## Ba8PtAgAu2 (P2/m)
r2SCAN results
density of electronic states at εF: 0.78 per eV per atom

## Rh(SO4)F (P-1)
r2SCAN results
elastic modulus c44: 73.0 GPa
elastic modulus c55: 45.6 GPa
elastic modulus c66: 30.5 GPa
elastic modulus c14: -18.6 GPa
elastic modulus c15: 2.6 GPa
elastic modulus c16: -11.3 GPa